First-principles data

compound, case, functional, remark, result
SiH(CH₃)₃ adsorbed on Ru(0001) with an Si precoverage of 11.8 nm⁻², 1.02 nm² surface supercell, rev-vdW-DF2, this method missed its lab check on clean surfaces; the surface itself rearranges; the layer rearranges into a lower form than its reference, adsorption energy (negative if bound) -0.52 eV
"SiMe2(NMe2)2 adsorbed on bare α-quartz SiO2(0001), closed by siloxane bridges", "adsorbed without dissociation, 0.70/nm²", r2SCAN+rVV10, not checked against measurements, adsorption energy (negative if bound) -0.50 eV
MgCp2 adsorbed on amorphous HfO2 with 6.7 OH per nm², "adsorbed without dissociation, 0.84/nm²", HSE06-D3//r2SCAN+rVV10, "not checked against measurements; partly dissociated, with a bond stretched by over 18%; one small patch, and a learned potential made the glass", adsorption energy (negative if bound) -1.85 eV
"Ge(OMe)4 adsorbed on hydroxylated α-Al2O3(0001), with 15.3 bridging OH per nm²", "adsorbed without dissociation, 0.73/nm²", RPBE-D3//r2SCAN+rVV10, not checked against measurements, adsorption energy (negative if bound) -0.94 eV
"RuCp2 adsorbed on Si(100)-(2×1), with one OH and one H on each dimer, and every OH on the same side of the row", "adsorbed without dissociation, 0.85/nm²", r2SCAN+rVV10, not checked against measurements, adsorption energy (negative if bound) -0.85 eV
Rh(EtCp)(chd) adsorbed on Rh(111), "chd: 1,3-cyclohexadiene", rev-vdW-DF2, this method missed its lab check, "adsorption energy (negative if bound) -1.50 eV; formation energy (against Rh(s), CH4(g) and H2(g)) 12.21 eV"
"ZnEt2 adsorbed on Ge(100)-(2×1), with one Cl on each dimer atom", "adsorbed without dissociation, 0.78/nm²", RPBE-D3//r2SCAN+rVV10, "not checked against measurements; at best metastable, as a reacted form is lower in r2SCAN+rVV10", adsorption energy (negative if bound) -0.31 eV
NH₃(ads) on Mo(321), -, r2SCAN+rVV10//rev-vdW-DF2, the same calculation in rev-vdW-DF2 missed its lab check, adsorption energy (negative if bound) -1.30 eV
Si₂H₆ adsorbed on Ir(111) with an F precoverage of 7.8 nm⁻², 1.03 nm² surface supercell, optB88-vdW//rev-vdW-DF2, "the same calculation in rev-vdW-DF2 missed its lab check on clean surfaces; an adsorbed state may be short-lived; only a state on top of the layer, and a chemisorbed one may have been missed; it may split as it lands", adsorption energy (negative if bound) -0.38 eV
SiMe2Cl2 adsorbed on bare Cu(111), "adsorbed without dissociation, 1.14/nm²", rev-vdW-DF2, "the same calculation in r2SCAN+rVV10 missed its lab check; at best metastable, as a reacted form is lower in r2SCAN+rVV10", adsorption energy (negative if bound) -0.42 eV
"Hf(NMe2)4 adsorbed on W(110), with half a layer of O in threefold hollows (2×1)", "coverage 0.88 per nm², intact", rev-vdW-DF2, "not checked against measurements; partly dissociated, with a bond stretched by over 18%; at best metastable, as a reacted form is lower in r2SCAN+rVV10", adsorption energy (negative if bound) -2.48 eV
"adsorbed H₂ on Al₃Sc(111) (mixed Al/Sc termination, H precoverage 10.3 nm⁻²)", 1.16 nm² surface supercell, RPBE//rev-vdW-DF2, the same calculation in rev-vdW-DF2 missed its lab check on clean surfaces, adsorption energy (negative if bound) 0.07 eV; change in adsorption energy from the clean surface (positive if weaker) 0.15 eV
SF6 adsorbed on β-Si3N4(0001) with 6.0 OH and 6.0 NH per nm², "coverage 0.67 per nm², intact", RPBE-D3//r2SCAN+rVV10, "not checked against measurements; the surface is metastable, as it has a lower form", adsorption energy (negative if bound) -0.19 eV